Ba2CaCu2HgO6 (P4/mmm) by r2SCAN -> calculated minimum direct band gap 1.16 eV, calculated E_gap with SO coupling 0.28 eV
Bi7Ta3O18 (P1, #1) by HSE06 -> calculated minimum direct band gap 3.88 eV, calculated E_gap with SO coupling 3.32 eV
Ag2HgSiTe3Se (Cm, #8) by HSE06 -> calculated minimum direct band gap 0.93 eV
BaSn2Cl6 (P-31m, #162) by HSE06 -> calculated minimum direct band gap 3.80 eV
SrSbF5 (Pbcm, #57) by HSE06 -> calculated minimum direct band gap 6.33 eV
LiSrAs (Pnma, #62) by HSE06 -> calculated minimum direct band gap 1.72 eV
gudmundite (FeSbS) by HSE06 -> calculated minimum direct band gap 1.67 eV, calculated E_gap with SO coupling 1.29 eV
AgCd2F5 (P3m1, #156) by HSE06 -> calculated minimum direct band gap 2.27 eV
GeAsSe (Pnna) by HSE06 -> calculated minimum direct band gap 2.38 eV
RbBaSiO3(OH) (P2_1, #4) by HSE06 -> calculated minimum direct band gap 5.56 eV
Ca3FeRhO6 (R-3c, #167) by HSE06 -> calculated minimum direct band gap 2.81 eV
RaBiO2Br (Cmcm, #63) by HSE06 -> calculated minimum direct band gap 4.12 eV
LiTcO4 (lithium pertechnetate) (P2_1/c, #14) by HSE06 -> calculated minimum direct band gap 4.63 eV
tetragonal ruthenium sesquisilicide by HSE06 -> calculated minimum direct band gap 0.82 eV, crystallographic density D_x 7.03 g/cc, E_hull (compound itself excluded from the hull) 24 meV/atom; vs lab value: band gap = 0.44 eV (tetragonal (high-temperature), high-temperature phase, from resistivity, resistivity vs temperature), density = 6.96 g/cm³ (tetragonal, 300 K)
Ba3MoN4 (Pbca, #61) by HSE06 -> calculated minimum direct band gap 2.80 eV
PbMn2F6 (P-31m, #162) by HSE06 -> calculated minimum direct band gap 4.72 eV